DFT results

| compound | symmetry | functional | mean interatomic distance between cobalt and its 7 nearest neighbouring atoms [Å] |
|---|---|---|---|
| CoNi2B3 | C2/m, No. 12 | DFT (PBE) | 2.133 |